First-principles data

With r²SCAN + harmonic transition-state theory, we obtain for a Si dangling bond (backed by two Si and one Ge, a model of the Pb1 centre) near the interface of SiO$_{2}$/Si$_{0.75}$Ge$_{0.25}$(001) strained to Si (1.0 Å into the Si0.75Ge0.25 from interface 1, total charge 0, reaction: Si• + HCl → Si-Cl + H) (remark: one path at one site in one model; a route with other bond changes is lower; only H's modes are counted; no tunnelling; not checked against measurements) a forward kinetic isotope effect, k$_{H}$/k$_{D}$, at 125 °C of 4.3, a forward kinetic isotope effect, k$_{H}$/k$_{D}$, at 400 °C of 2.4, a reverse H/D kinetic isotope effect at 125 °C of 1.3 and a reverse H/D kinetic isotope effect at 400 °C of 1.4.
Calculations on a P$_{b}$-type Ge dangling bond (•Ge≡Ge3) near the interface between Ge(001) and nitrided GeO$_{2}$ (0.9 Å into the Ge from interface 1, total charge 0, reaction: Ge• + H2 → Ge-H + H) with r²SCAN + harmonic transition-state theory (remark: one path at one site in one model; the released atom ends up bonded, not free; an end point may not be fully relaxed; only H's modes are counted; no tunnelling; not checked against measurements) yield a forward kinetic isotope effect, k$_{H}$/k$_{D}$, at 125 °C of 4.3 and a forward kinetic isotope effect, k$_{H}$/k$_{D}$, at 400 °C of 2.8.
With r²SCAN + harmonic transition-state theory, we obtain for a regular Si-O bond near the interface of SiO2 on the polar faces of GaN (1.3 Å into the amorphous SiO2 from interface 1, the Ga face, (0001), of GaN against SiO2, total charge 0, reaction: Si-O + H2O → Si-OH + H-O) (remark: one path at one site in one model; an end point may not be fully relaxed; more than one step, with one saddle converged; only H's modes are counted, with one too many at the saddle; no tunnelling; not checked against measurements) a forward kinetic isotope effect, k$_{H}$/k$_{D}$, at 125 °C of 0.9 and a forward kinetic isotope effect, k$_{H}$/k$_{D}$, at 400 °C of 0.9.
Calculations on an O vacancy near the interface of amorphous La2O3 on amorphous SiO2 (1.8 Å into the amorphous La2O3 from interface 1, total charge +1, reaction: H in the O vacancy → the vacancy + H on a nearby anion) with r²SCAN + harmonic transition-state theory (remark: one path at one site in one model; a lower spin state wasn't relaxed; only H's modes are counted; no tunnelling; not checked against measurements) yield a forward kinetic isotope effect, k$_{H}$/k$_{D}$, at 125 °C of 1.2, a forward kinetic isotope effect, k$_{H}$/k$_{D}$, at 400 °C of 1.3, a reverse H/D kinetic isotope effect at 125 °C of 4.2 and a reverse H/D kinetic isotope effect at 400 °C of 2.4.
With r²SCAN + harmonic transition-state theory, we obtain for a Ge DB backed by three Ge atoms near the Ge(001)/SiO$_{2}$ interface (0.7 Å into the Ge from interface 1, total charge +1, reaction: Ge-H + H in a bond of the channel → bare Ge + H2) (remark: one path at one site in one model; only H's modes are counted; no tunnelling; not checked against measurements) a forward kinetic isotope effect, k$_{H}$/k$_{D}$, at 125 °C of 2.0, a forward kinetic isotope effect, k$_{H}$/k$_{D}$, at 400 °C of 1.7, a reverse H/D kinetic isotope effect at 125 °C of 2.8 and a reverse H/D kinetic isotope effect at 400 °C of 2.2.
Calculations on an O vacancy near the interface of amorphous SiO2 on amorphous InGaZnO4 (1.2 Å into the amorphous InGaZnO4 from interface 2, total charge +2, reaction: H in the O vacancy + H on a nearby anion → the vacancy + H2) with r²SCAN + harmonic transition-state theory (remark: one path at one site in one model; the bonds that change differ from those named; may include a change elsewhere in the stack; the reactants have a lower arrangement; only H's modes are counted; no tunnelling; not checked against measurements) yield a forward kinetic isotope effect, k$_{H}$/k$_{D}$, at 125 °C of 2.0 and a forward kinetic isotope effect, k$_{H}$/k$_{D}$, at 400 °C of 1.6.
Calculations on regular Si-Si bond near the Si$_{4}$O$_{5}$N$_{2}$/Si(001) interface (1.0 Å into the Si from interface 1, total charge 0, reaction: Si-Si + NH3 → Si-NH2 + H-Si) with r²SCAN + harmonic transition-state theory (remark: one path at one site in one model; only H's modes are counted; no tunnelling; not checked against measurements) yield a forward kinetic isotope effect, k$_{H}$/k$_{D}$, at 125 °C of 5.1, a forward kinetic isotope effect, k$_{H}$/k$_{D}$, at 400 °C of 2.7, a reverse H/D kinetic isotope effect at 125 °C of 2.0 and a reverse H/D kinetic isotope effect at 400 °C of 1.7.
With r²SCAN + harmonic transition-state theory, we obtain for a Si dangling bond (backed by three C) near the interface of SiO2 on the polar faces of 4H-SiC (0.8 Å into the 4H-SiC from interface 1, the Si face, (0001), of 4H-SiC against SiO2, total charge 0, reaction: Si-H + H2O → Si-OH + H2) (remark: one path at one site in one model; only H's modes are counted; no tunnelling; not checked against measurements) a forward kinetic isotope effect, k$_{H}$/k$_{D}$, at 125 °C of 3.4, a forward kinetic isotope effect, k$_{H}$/k$_{D}$, at 400 °C of 1.9, a reverse H/D kinetic isotope effect at 125 °C of 1.2 and a reverse H/D kinetic isotope effect at 400 °C of 1.3.
With r²SCAN + harmonic transition-state theory, we obtain for a near-interface oxygen vacancy in the a-Al$_{2}$O$_{3}$/ZnO(11$\bar{2}$0) stack (3.8 Å into the ZnO from interface 1, total charge +1, reaction: H in the O vacancy → the vacancy + H on a nearby anion) (remark: one path at one site in one model; only H's modes are counted; no tunnelling; not checked against measurements) a forward kinetic isotope effect, k$_{H}$/k$_{D}$, at 125 °C of 1.4 and a forward kinetic isotope effect, k$_{H}$/k$_{D}$, at 400 °C of 1.4.
With r²SCAN + harmonic transition-state theory, we obtain for an N vacancy near the interface of Si$_{3}$N$_{4}$ on polar Al$_{0.25}$Ga$_{0.75}$N surfaces (3.9 Å into the Al0.25Ga0.75N from interface 1, the metal face, (0001), of Al0.25Ga0.75N against Si3N4, total charge +2, reaction: H in the N vacancy → the vacancy + H on a nearby anion) (remark: one path at one site in one model; only H's modes are counted; no tunnelling; not checked against measurements) a forward kinetic isotope effect, k$_{H}$/k$_{D}$, at 125 °C of 1.3 and a forward kinetic isotope effect, k$_{H}$/k$_{D}$, at 400 °C of 1.4.
With r²SCAN+rVV10 + harmonic transition-state theory, we obtain for an O vacancy near the interface of amorphous HfO$_{2}$ on monolayer WSe$_{2}$ (2.0 Å into the amorphous HfO2 from interface 1, total charge +2, reaction: H in the O vacancy + H on a nearby anion → the vacancy + H2) (remark: one path at one site in one model; the reactants have a lower arrangement; only H's modes are counted; no tunnelling; not checked against measurements) a forward kinetic isotope effect, k$_{H}$/k$_{D}$, at 125 °C of 3.2 and a forward kinetic isotope effect, k$_{H}$/k$_{D}$, at 400 °C of 2.2.
With r²SCAN + harmonic transition-state theory, we obtain for an N dangling bond (backed by two Si) near the interface of Si$_{2}$N$_{2}$O on Si(001) (0.9 Å into the amorphous Si2N2O from interface 1, total charge -1, reaction: N-H + H in a bond of the channel → bare N + H2) (remark: one path at one site in one model; the bonds that change differ from those named; only H's modes are counted; no tunnelling; not checked against measurements) a forward kinetic isotope effect, k$_{H}$/k$_{D}$, at 125 °C of 4.8, a forward kinetic isotope effect, k$_{H}$/k$_{D}$, at 400 °C of 2.6, a reverse H/D kinetic isotope effect at 125 °C of 2.3 and a reverse H/D kinetic isotope effect at 400 °C of 2.1.
Calculations on regular Ga-O bond near the a-HfO$_{2}$/a-InGa$_{3}$Zn$_{2}$O$_{8}$ interface (2.2 Å into the amorphous InGa3Zn2O8 from interface 1, total charge 0, reaction: Ga-O + NH3 → Ga-NH2 + H-O) with r²SCAN + harmonic transition-state theory (remark: one path at one site in one model; more than one step, with one saddle converged; only H's modes are counted, with one too many at the saddle; no tunnelling; not checked against measurements) yield a forward kinetic isotope effect, k$_{H}$/k$_{D}$, at 125 °C of 1.1 and a forward kinetic isotope effect, k$_{H}$/k$_{D}$, at 400 °C of 1.0.
Calculations on an O vacancy near the interface of Al2O3 on Al0.25Ga0.75N(0001) (1.1 Å into the amorphous Al2O3 from interface 2, the N face, (000-1), of Al0.25Ga0.75N against Al2O3, total charge +1, reaction: H in the O vacancy → the vacancy + H on a nearby anion) with r²SCAN + harmonic transition-state theory (remark: one path at one site in one model; only H's modes are counted; no tunnelling; not checked against measurements) yield a forward kinetic isotope effect, k$_{H}$/k$_{D}$, at 125 °C of 2.1 and a forward kinetic isotope effect, k$_{H}$/k$_{D}$, at 400 °C of 1.7.
Calculations on O vacancy near the amorphous Al$_{2}$O$_{3}$/amorphous InGaZn$_{4}$O$_{7}$ interface (6.7 Å into the amorphous InGaZn4O7 from interface 2, total charge +2, reaction: H in the O vacancy + H on a nearby anion → the vacancy + H2) with r²SCAN + harmonic transition-state theory (remark: one path at one site in one model; may include a change elsewhere in the stack; only H's modes are counted; no tunnelling; not checked against measurements) yield a forward kinetic isotope effect, k$_{H}$/k$_{D}$, at 125 °C of 3.2, a forward kinetic isotope effect, k$_{H}$/k$_{D}$, at 400 °C of 2.1, a reverse H/D kinetic isotope effect at 125 °C of 2.2 and a reverse H/D kinetic isotope effect at 400 °C of 2.0.
Calculations on a Si₂Ge≡Si• centre near the HfO$_{2}$/SiO$_{2}$/Si$_{0.5}$Ge$_{0.5}$(001) interface, Si$_{0.5}$Ge$_{0.5}$ pseudomorphically strained to Si (0.5 Å into the Si0.5Ge0.5 from interface 1, the upper (001) face of Si0.5Ge0.5 against SiO2, total charge 0, reaction: Si• + H2 → Si-H + H) with r²SCAN + harmonic transition-state theory (remark: one path at one site in one model; the bonds that change differ from those named; the released atom ends up bonded, not free; only H's modes are counted; no tunnelling; the same calculation in HSE06 missed its lab check) yield a forward kinetic isotope effect, k$_{H}$/k$_{D}$, at 125 °C of 4.8, a forward kinetic isotope effect, k$_{H}$/k$_{D}$, at 400 °C of 2.8, a reverse H/D kinetic isotope effect at 125 °C of 3.9 and a reverse H/D kinetic isotope effect at 400 °C of 2.2.
Calculations on the oxygen monovacancy in the near-interface region of HfO$_{2}$/SiO$_{2}$ on (001) Si$_{0.75}$Ge$_{0.25}$ under Si-matched in-plane strain (2.6 Å into the amorphous SiO2 from interface 1, the upper (001) face of Si0.75Ge0.25 against SiO2, total charge +1, reaction: among the atoms of Si-H-Si, a step that breaks Si-H and forms O-H) with r²SCAN + harmonic transition-state theory (remark: one path at one site in one model; a more direct path may be much lower; only H's modes are counted, with one too many at the saddle; no tunnelling; not checked against measurements) yield a forward kinetic isotope effect, k$_{H}$/k$_{D}$, at 125 °C of 1.4, a forward kinetic isotope effect, k$_{H}$/k$_{D}$, at 400 °C of 1.2, a reverse H/D kinetic isotope effect at 125 °C of 2.7 and a reverse H/D kinetic isotope effect at 400 °C of 1.7.
Calculations on O vacancy near the amorphous HfO$_{2}$/amorphous In$_{3}$GaZn$_{2}$O$_{8}$ interface (2.9 Å into the amorphous In3GaZn2O8 from interface 1, total charge 0, reaction: the O vacancy + H2 → 2 H on its cations) with r²SCAN + harmonic transition-state theory (remark: one path at one site in one model; the reactants have a lower arrangement; only H's modes are counted; no tunnelling; not checked against measurements) yield a forward kinetic isotope effect, k$_{H}$/k$_{D}$, at 125 °C of 4.2 and a forward kinetic isotope effect, k$_{H}$/k$_{D}$, at 400 °C of 2.7.
With r²SCAN + harmonic transition-state theory, we obtain for a near-interface N dangling bond with three Ga back bonds for SiO$_{2}$ on polar-oriented Al$_{0.25}$Ga$_{0.75}$N (0.9 Å into the Al0.25Ga0.75N from interface 2, the N face, (000-1), of Al0.25Ga0.75N against SiO2, total charge +1, reaction: N-H + H on an anion → bare N + H2) (remark: one path at one site in one model; a lower spin state wasn't relaxed; only H's modes are counted; no tunnelling; not checked against measurements) a forward kinetic isotope effect, k$_{H}$/k$_{D}$, at 125 °C of 12.2 and a forward kinetic isotope effect, k$_{H}$/k$_{D}$, at 400 °C of 4.1.
With r²SCAN+rVV10 + harmonic transition-state theory, we obtain for an O vacancy near the interface of amorphous SiO$_{2}$ on monolayer MoS$_{2}$ (2.5 Å into the amorphous SiO2 from interface 1, total charge 0, reaction: Si-Si + H2 → Si-H + H-Si) (remark: one path at one site in one model; only H's modes are counted; no tunnelling; not checked against measurements) a forward kinetic isotope effect, k$_{H}$/k$_{D}$, at 125 °C of 1.6, a forward kinetic isotope effect, k$_{H}$/k$_{D}$, at 400 °C of 1.8, a reverse H/D kinetic isotope effect at 125 °C of 2.2 and a reverse H/D kinetic isotope effect at 400 °C of 1.8.
With r²SCAN + harmonic transition-state theory, we obtain for a Si DB backed by three Si atoms near the Si(001)/HfSiO$_{4}$ interface (0.6 Å into the Si from interface 1, the upper (001) face of Si against HfSiO4, total charge 0, reaction: Si-H → bare Si + H in a nearby bond) (remark: one path at one site in one model; only H's modes are counted; no tunnelling; the same calculation in HSE06 missed its lab check) a forward kinetic isotope effect, k$_{H}$/k$_{D}$, at 125 °C of 2.1, a forward kinetic isotope effect, k$_{H}$/k$_{D}$, at 400 °C of 1.7, a reverse H/D kinetic isotope effect at 125 °C of 1.9 and a reverse H/D kinetic isotope effect at 400 °C of 1.6.
Calculations on regular Ga-O bond near the a-HfO$_{2}$/a-InGaZnO$_{4}$ interface (1.4 Å into the amorphous InGaZnO4 from interface 2, total charge 0, reaction: among the atoms of Ga-O + H2, a step that breaks Ga-O and H-H and forms Ga-O, In-H, Zn-O and O-H) with r²SCAN + harmonic transition-state theory (remark: one path at one site in one model; a more direct path may be much lower; only H's modes are counted; no tunnelling; not checked against measurements) yield a forward kinetic isotope effect, k$_{H}$/k$_{D}$, at 125 °C of 1.9, a forward kinetic isotope effect, k$_{H}$/k$_{D}$, at 400 °C of 1.8, a reverse H/D kinetic isotope effect at 125 °C of 2.6 and a reverse H/D kinetic isotope effect at 400 °C of 2.0.
Calculations on V_O near the orthorhombic Hf$_{0.5}$Zr$_{0.5}$O$_{2}$(100)/amorphous SiO$_{2}$ interface (0.3 Å into the orthorhombic Hf0.5Zr0.5O2 from interface 1, total charge +1, reaction: H in the O vacancy → the vacancy + H on a nearby anion) with r²SCAN + harmonic transition-state theory (remark: one path at one site in one model; only H's modes are counted; no tunnelling; not checked against measurements) yield a forward kinetic isotope effect, k$_{H}$/k$_{D}$, at 125 °C of 2.6, a forward kinetic isotope effect, k$_{H}$/k$_{D}$, at 400 °C of 1.9, a reverse H/D kinetic isotope effect at 125 °C of 4.8 and a reverse H/D kinetic isotope effect at 400 °C of 2.7.
Calculations on regular O atom near the a-Al$_{2}$O$_{3}$/a-In$_{3}$GaZn$_{2}$O$_{8}$ interface (0.4 Å into the amorphous Al2O3 from interface 2, total charge +1, reaction: O-H → H on another O, sought towards the channel's middle) with r²SCAN + harmonic transition-state theory (remark: one path at one site in one model; only H's modes are counted; no tunnelling; not checked against measurements) yield a forward kinetic isotope effect, k$_{H}$/k$_{D}$, at 125 °C of 4.0, a forward kinetic isotope effect, k$_{H}$/k$_{D}$, at 400 °C of 2.4, a reverse H/D kinetic isotope effect at 125 °C of 4.0 and a reverse H/D kinetic isotope effect at 400 °C of 2.4.